Computed values

optB88-vdW//rev-vdW-DF2 gives the reaction Ru(dmbd)(CO)3* → Ru(CO)3* + dmbd* on Ru(10-15) precovered with 11.8 H per nm² (1.69 nm² cell, dmbd: 2,3-dimethylbutadiene) (remark: the same calculation in rev-vdW-DF2 missed its lab check on clean surfaces' barriers; the clean surface was searched harder than the layer; DFT didn't follow the whole path; it binds differently on the clean surface) a transition-state energy relative to that on the clean surface, both referenced to the gas phase of 2.35 eV.
RPBE//rev-vdW-DF2 gives the reaction HCOOH* → HCOO* + H* on Rh(111) precovered with 1.9 acac per nm² (1.57 nm² cell, acac: acetylacetonate) (remark: the clean surface's value is doubtful; the clean surface's cell may differ in width) a transition-state energy relative to that on the clean surface, both referenced to the gas phase of 0.10 eV.
optB88-vdW//rev-vdW-DF2 gives O2* → 2 O* over hfac-covered Ir(111) at an hfac density of 1.9 nm⁻² (1.61 nm² cell, hfac: hexafluoroacetylacetonate) (remark: the same calculation in rev-vdW-DF2 missed its lab check on clean surfaces' barriers; the clean surface's cell may differ in width) a transition-state energy relative to that on the clean surface, both referenced to the gas phase of 0.13 eV.
optB88-vdW//rev-vdW-DF2 gives the reaction Mo(PhEt)2* → Mo(cyclo[C(CHCH3)CHCHCHCHCH])(PhEt)* + H* on Mo(321) precovered with 7.8 H per nm² (1.67 nm² cell, PhEt: ethylbenzene) (remark: the same calculation in rev-vdW-DF2 missed its lab check on clean surfaces' barriers; it binds differently on the clean surface) a transition-state energy relative to that on the clean surface, both referenced to the gas phase of 1.04 eV.
RPBE//rev-vdW-DF2 predicts that the formation of Ni(CH2CHCH2)(CH2CHCH)* and H* from Ni(CH2CHCH2)2* on the Ni/Si-terminated NiSi(111) slab with CH2CHCH2 preadsorbed at a surface density of 1.7 nm⁻² (slab cell with a surface area of 1.16 nm²) (remark: the layer rearranges into a higher form than its reference, and a lower one may exist; it binds differently on the clean surface) has a transition-state energy relative to that on the clean surface, both referenced to the gas phase of 0.91 eV.